Q: What does DFT-HSE06 give for Y2Pt3AuAl4 in P-4m2?
A: The mean density of states in a window of roughly ±0.4 eV centred on EF is 0.473 states/eV per atom.

Q: What does r2SCAN+rVV10 give for Ba3NiRu2Ir3As6 in F222 (remark: doubtful: it includes the strain energy of another functional's geometry)?
A: The formation energy is -0.77 eV per atom.

Task: estimate the DFT-PBEsol result for TiNbMoAl in P4mm.
Answer: mean density of states in a window of roughly ±0.2 eV centred on EF 0.481 states/eV per atom, mean Fermi velocity ⟨vF⟩ 3.057 10⁵ m/s, Voigt–Reuss–Hill shear modulus 75.58 GPa, Hill Young's modulus EH 196.5 GPa, stiffness matrix element C11 275.4 GPa and stiffness matrix element C12 115.2 GPa

Task: estimate the HISS+SOC result for an AuRhO2(10-10) slab in P6_3/mmc (5.3-Å-thick slab) (remark: doubtful: it includes the strain energy of another functional's geometry).
Answer: surface energy γ 1.23 J m-2

Q: What does DFT-r2SCAN give for the point defect Sc(Ti) in L12 TiCo3 (on 1 of 8 sublattice sites) (remark: doubtful)?
A: The mean density of states in a window of roughly ±0.4 eV centred on EF is 0.760 states/eV per atom, the near-EF spin polarization is -84.89 %, the net spin magnetic moment per cell is 23.98 μB and the max. atomic spin moment ms is 1.298 μB.

Task: estimate the DFT-HSE06 result for BaSrCdPBi in Cmc21.
Answer: formation energy -0.97 eV per atom

Q: What does rVV10 give for Ti2Sn3S6Se4 in C2/m?
A: The formation energy is -0.72 eV per atom.

Q: What does DFT-r2SCAN give for CoPt3 in Pmmm?
A: The a is 2.715 Å, the cell parameter along the b axis is 3.869 Å and the unit cell dimension c is 5.500 Å.

Q: What does DFT-r2SCAN give for a ScTi2N3(010) slab in Immm (6.4-Å-thick slab)?
A: The surface energy γ is 1.43 J m-2.

Task: estimate the r2SCAN+SOC result for the point defect Ca(Ba) in BaIrGe in P2_13 (on 1 of 8 sublattice sites).
Answer: substitution energy 0.17 eV

Q: What does WC give for an YPdZn(10-10) slab in P-62m (6.2-Å-thick slab) (remark: doubtful: it includes the strain energy of another functional's geometry)?
A: The surface energy γ is 1.66 J m-2.

Q: What does DFT-HSE06 give for Co substituting for Ni (12-fold site) in Ni5InP in P4/mmm (1 in 20)?
A: The mean density of states in a window of roughly ±0.4 eV centred on EF is 0.244 states/eV per atom.